First-principles data

We ran r2SCAN on Se-doped BP (F-43m, 6.7×10²⁰ cm⁻³, 1.56% of P sites substituted) (periodic arrangement of neutral dopant atoms, cell size and shape as in the undoped r2SCAN bulk) (remark: not checked against measurements) and found that its mean lattice strain Δa/a on cell relaxation is 0.089 %, its Δa/a per unit doping concentration is 1.34 Å^3 and its computed lattice-strain component of ΔEg upon doping is 0.004 eV. We ran r2SCAN on MgZnO₂ (Pmc2₁) containing 6.6×10²⁰ cm⁻³ Ga dopants on Mg sites (Ga occupancy of 3.12% of the Mg sites) (ordered alloy phase, periodic dopants in the neutral charge state, lattice vectors of the r2SCAN-relaxed undoped host) (remark: not checked against measurements) and found that its mean lattice strain Δa/a on cell relaxation is 0.086 %, its lattice strain along a if the cell were freed is 0.038 %, its fractional change in lattice parameter b upon cell relaxation is 0.046 %, its lattice strain parallel to c on releasing the cell constraint is 0.176 %, its Δa/a per unit doping concentration is 1.30 Å^3 and its computed lattice-strain component of ΔEg upon doping is -0.010 eV. We ran r2SCAN on Zn2SnO4 (P4122) with Mo on 25% of the Sn sites (3.1×10²¹ cm⁻³) (periodic array of neutral dopants, at the undoped r2SCAN lattice) (remark: not checked against measurements) and found that its mean lattice strain Δa/a on cell relaxation is -0.172 %, its lattice strain parallel to c on releasing the cell constraint is 0.272 %, its relative linear expansion perpendicular to c expected on cell optimization is -0.394 %, its Δa/a per unit doping concentration is -0.56 Å^3 and its computed lattice-strain component of ΔEg upon doping is 0.007 eV. When diamond:Ga (Fd-3m host, 1.56% Ga occupancy of the C sites, 2.8×10²¹ dopants per cm³) (periodic arrangement of neutral dopant atoms, cell size and shape as in the undoped r2SCAN bulk) is calculated with r2SCAN, the mean lattice strain Δa/a on cell relaxation is 1.007 % and the Δa/a per unit doping concentration is 3.63 Å^3. When Lu-doped InGaZnO₄ (R3m, 6.25% of Ga sites, 7.7×10²⁰ cm⁻³) (crystalline, separate Ga and Zn layers, periodic dopants (q = 0), cell fixed to the undoped r2SCAN lattice) is calculated with r2SCAN (remark: not checked against measurements), the mean lattice strain Δa/a on cell relaxation is 0.257 %, the lattice strain parallel to c on releasing the cell constraint is 0.293 %, the relative linear expansion perpendicular to c expected on cell optimization is 0.239 %, the Δa/a per unit doping concentration is 3.35 Å^3 and the computed lattice-strain component of ΔEg upon doping is -0.031 eV. We ran r2SCAN on InGaZnO₄:Te (R3m, 11.1% substitution on the In site, [Te] = 1.4×10²¹ cm⁻³) (Ga and Zn in different layers, q = 0 dopant with periodic images, r2SCAN lattice of the undoped host, site point group m) (remark: not checked against measurements; another form is close in energy, and other methods may prefer it) and found that its mean lattice strain Δa/a on cell relaxation is 0.404 %, its lattice strain parallel to c on releasing the cell constraint is 0.159 %, its relative linear expansion perpendicular to c expected on cell optimization is 0.527 %, its Δa/a per unit doping concentration is 2.97 Å^3 and its computed lattice-strain component of ΔEg upon doping is -0.041 eV. We ran r2SCAN on Al-doped ZnSe (F-43m, 6.9×10²⁰ cm⁻³, 3.12% of Zn sites substituted) (periodic arrangement of neutral dopant atoms, cell size and shape as in the undoped r2SCAN bulk) (remark: not checked against measurements; rough, as the carriers share unlike valleys) and found that its mean lattice strain Δa/a on cell relaxation is 0.303 %, its Δa/a per unit doping concentration is 4.41 Å^3 and its computed lattice-strain component of ΔEg upon doping is -0.039 eV. We ran r2SCAN on heavily I-doped In₂O₃ (Ia-3) with 2.08% substitution on the O sublattice (9.5×10²⁰ cm⁻³) (periodic arrangement of neutral dopant atoms, cell size and shape as in the undoped r2SCAN bulk) (remark: not checked against measurements) and found that its mean lattice strain Δa/a on cell relaxation is 0.916 %, its Δa/a per unit doping concentration is 9.60 Å^3 and its computed lattice-strain component of ΔEg upon doping is -0.156 eV.